compound & case & theory & remark & thermodynamic threshold energy at 0 K [eV] \\
\hline
fragmentation of an isolated B(SiH$_3$)Cl$_2$ molecule into BCl$_2$⁻ and SiH$_3$ upon electron attachment & - & PBE0-D3(BJ)//ωB97X-D3(BJ) & not checked against measurements & 2.37 \\
dissociative electron ionisation of an isolated YCl$_2$Br molecule giving neutral YCl$_2$, Br⁺ and 2 outgoing electrons & - & ωB97M-V//ωB97X-D3(BJ) & not checked against measurements & 16.32 \\
polar dissociation of an isolated Co(CO)$_3$(NO) molecule to Co(CO)$_3$⁺ and NO⁻ by electron impact & - & PBE0-D3(BJ)//ωB97X-D3(BJ) & not checked against measurements & 8.84 \\
gas-phase dissociative electron attachment e⁻ + GaMe2(nBu) → GaMe2 + nBu⁻ & - & B2GP-PLYP-D3(BJ)//ωB97X-D3(BJ) & not checked against measurements & 3.16 \\
electron attachment to an isolated CF$_3$CHO molecule with dissociation into neutral CF$_3$ and the HCO⁻ anion & parent molecule: trifluoroacetaldehyde & PBE0-D3(BJ)//ωB97X-D3(BJ) & not checked against measurements & 3.16 \\
gas-phase dissociative ionization e⁻ + Sn(OH)(Me-amd) → Sn(Me-amd)⁺ + OH + 2 e⁻ & Me-amd: N,N'-dimethylacetamidinato & B2GP-PLYP-D3(BJ)//ωB97X-D3(BJ) & not checked against measurements & 9.51 \\
gas-phase dissociative ionization e⁻ + SiHEt3 → SiHEt2⁺ + C2H5 + 2 e⁻ & - & CCSD(T)//ωB97X-D3(BJ) & not checked against measurements & 10.26 \\
the gas-phase dissociative electron attachment e⁻ + VO2F → VOF + O⁻ & - & B2GP-PLYP-D3(BJ)//ωB97X-D3(BJ) & not checked against measurements & 4.82 \\
the gas-phase dissociative ionization e⁻ + GaMe(hfac) → GaMe⁺ + hfac + 2 e⁻ & hfac: hexafluoroacetylacetonato & PBE0-D3(BJ)//ωB97X-D3(BJ) & not checked against measurements & 11.12 \\
reaction CHFClBr(g) + e⁻ → CHFBr⁺(g) + Cl⁻(g) + e⁻ & - & CCSD(T)//ωB97X-D3(BJ) & not checked against measurements & 8.19 \\
gas-phase dissociative electron attachment e⁻ + AlMe2(NiPr2) → AlMe2 + NiPr2⁻ & - & B2GP-PLYP-D3(BJ)//ωB97X-D3(BJ) & not checked against measurements & 3.25 \\
the gas-phase ion-pair formation e⁻ + IrH(CO)2 → IrH(CO)⁻ + CO⁺ + e⁻ & - & B2GP-PLYP-D3(BJ)//ωB97X-D3(BJ) & not checked against measurements; includes a large, rough spin-orbit shift & 14.13 \\
the gas-phase dissociative ionization e⁻ + C2H5 → CH3CH⁺ (rearranged) + H + 2 e⁻ & parent molecule: ethyl radical & CCSD(T)//ωB97X-D3(BJ) & not checked against measurements & 11.96 \\
gas-phase dissociative electron attachment e⁻ + Mo(NtBu)2 → Mo(NtBu) + NtBu⁻ & - & PBE0-D3(BJ)//ωB97X-D3(BJ) & not checked against measurements; a ground state's spin is unsure & 4.59 \\
the gas-phase dissociative electron attachment e⁻ + SnH2(OMe) → SnH2 + OCH3⁻ & - & PBE0-D3(BJ)//ωB97X-D3(BJ) & not checked against measurements & 0.72 \\
gas-phase dissociative electron attachment e⁻ + AlMe3(CO) → AlMe2(CO)⁻ + CH3 & - & ωB97M-V//ωB97X-D3(BJ) & not checked against measurements; spin-contaminated & 2.62 \\
dissociative electron ionisation of an isolated AsF$_2$Cl molecule into AsFCl⁺, atomic fluorine and 2 outgoing electrons & - & r2SCAN-D4//ωB97X-D3(BJ) & not checked against measurements & 13.60 \\
dissociative electron ionisation of an isolated AlH$_2$(AsH$_3$) molecule giving neutral AlH(AsH$_3$), H⁺ and 2 outgoing electrons & - & ωB97M-V//ωB97X-D3(BJ) & not checked against measurements & 15.61 \\
dissociative electron ionisation of an isolated TaO$_2$Br molecule into TaO$_2$⁺, atomic bromine and 2 outgoing electrons & - & r2SCAN-D4//ωB97X-D3(BJ) & not checked against measurements & 12.70 \\
gas-phase dissociative electron attachment e⁻ + iPrOH → OiPr + H⁻ & parent molecule: isopropanol & B2GP-PLYP-D3(BJ)//ωB97X-D3(BJ) & not checked against measurements & 3.89 \\
the gas-phase ion-pair formation e⁻ + MoCl5(OMe2) → MoCl5⁻ + Me2O⁺ + e⁻ & - & r2SCAN-D4//ωB97X-D3(BJ) & not checked against measurements & 6.22 \\
gas-phase dissociative ionization e⁻ + Rh(EtCp)(C2H4)2 → Rh(C2H4)2⁺ + EtCp + 2 e⁻ & - & ωB97M-V//ωB97X-D3(BJ) & not checked against measurements; a ground state's spin is unsure & 10.31 \\
gas-phase dissociative ionization e⁻ + SiH2(OMe2) → SiH(OMe2) + H⁺ + 2 e⁻ & - & B2GP-PLYP-D3(BJ)//ωB97X-D3(BJ) & not checked against measurements & 16.80 \\
dissociative electron ionisation of an isolated BH$_2$(SiH$_3$) molecule into BH(SiH$_3$)⁺, atomic hydrogen and 2 outgoing electrons & - & r2SCAN-D4//ωB97X-D3(BJ) & not checked against measurements & 11.88 \\
gas-phase ion-pair formation e⁻ + HfCpH2 → HfH2⁺ + Cp⁻ + e⁻ & - & CCSD(T)//ωB97X-D3(BJ) & not checked against measurements & 10.06 \\
the gas-phase dissociative ionization e⁻ + AsO(OH) → AsO⁺ + OH + 2 e⁻ & - & B2GP-PLYP-D3(BJ)//ωB97X-D3(BJ) & not checked against measurements & 12.15 \\
gas-phase dissociative electron attachment e⁻ + Nb(NtBu)Cl3 → Nb(NtBu)Cl2 + Cl⁻ & - & PBE0-D3(BJ)//ωB97X-D3(BJ) & not checked against measurements & 1.05 \\
reaction NbFCl$_4$(g) + e⁻ → NbFCl$_3$⁺(g) + Cl⁻(g) + e⁻ & - & r2SCAN-D4//ωB97X-D3(BJ) & not checked against measurements & 7.43 \\
gas-phase dissociative electron attachment e⁻ + MoF5(NHtBu) → MoF4(NHtBu)⁻ + F & - & ωB97M-V//ωB97X-D3(BJ) & not checked against measurements & 0.53 \\
the gas-phase dissociative electron attachment e⁻ + PtF3 → PtF2⁻ + F & - & r2SCAN-D4//ωB97X-D3(BJ) & not checked against measurements & -0.48 \\
gas-phase dissociative electron attachment e⁻ + CH2NHMe → NHMe⁻ + CH2 & parent molecule: methylaminomethyl radical & r2SCAN-D4//ωB97X-D3(BJ) & not checked against measurements & 3.73 \\
the gas-phase dissociative ionization e⁻ + SO2(OH) → SO(OH) + O⁺ + 2 e⁻ & - & r2SCAN-D4//ωB97X-D3(BJ) & not checked against measurements & 17.71 \\